Formula & Symmetry & System & Functional & Remark & Result \\
\hline
V₂Nb₂Ti₃N₇ & R3m & +0.75% biaxial strain in the (0001) plane & DFT (r2SCAN) & doubtful & E_strain 1.510 meV atom⁻¹ \\
body-centered cubic Ag₃PO₄ & - & +1.5% biaxial strain in the (001) plane & MACE-MPA-0+D3(BJ) (machine-learned potential) & - & E_strain 1.638 meV atom⁻¹; average in-plane stress (tensile positive) 1.268 GPa \\
Tl₅Br₄I & C2/m & +1.5% biaxial strain in the (001) plane & DFT (r2SCAN) & - & E_strain 1.066 meV atom⁻¹; average in-plane stress (tensile positive) 0.312 GPa \\
Zn₄AuHf & P6/mmm & -2.4% uniaxial strain along [0001] & MACE-MPA-0 (machine-learned potential) & - & E_strain 3.586 meV atom⁻¹; uniaxial tensile stress (negative in compression) -3.042 GPa \\
Hg₂Cd₂MgTe₅ & Imm2 & +1.5% biaxial strain in the (001) plane & DFT (r2SCAN) & - & E_strain 1.768 meV atom⁻¹; average in-plane stress (tensile positive) 0.555 GPa \\
Al₄Ga₂P₅As & P3m1 & -4.5% biaxial strain in the (0001) plane, other dimensions held & r²SCAN+D3(BJ) & - & E_strain 65.69 meV atom⁻¹; average in-plane stress (tensile positive) -12.28 GPa \\
In₂PtGeO₆ & R3 & +3.6% uniaxial strain along [0001] & vdW-DF2 & - & E_strain 3.861 meV atom⁻¹; uniaxial tensile stress (negative in compression) 2.635 GPa \\
In₅P₄Sb & I-4m2 & +1.5% uniaxial strain along [001] & GFN1-xTB (tight binding) & - & E_strain 0.892 meV atom⁻¹; uniaxial tensile stress (negative in compression) 0.656 GPa \\
B2SbAs & Cm & +1% uniaxial strain along [100] & PET-OMAD-S (machine-learned potential) & - & E_strain 1.060 meV atom⁻¹; uniaxial tensile stress (negative in compression) 2.122 GPa \\
In6TaVO8 & Pmm2 & +1.6% biaxial strain in the (001) plane, other dimensions held & DFT (r2SCAN) & - & E_strain 2.148 meV atom⁻¹; average in-plane stress (tensile positive) 1.375 GPa \\
Sn₂LaKO₆ & I-42m & +2% biaxial strain in the (001) plane, other dimensions held & MACE-MPA-0 (machine-learned potential) & - & E_strain 9.792 meV atom⁻¹; average in-plane stress (tensile positive) 5.458 GPa \\
Mo₃NbCN₃ & P3m1 & +1.6% biaxial strain in the (0001) plane & SevenNet-0 (machine-learned potential) & - & E_strain 8.516 meV atom⁻¹; average in-plane stress (tensile positive) 7.619 GPa \\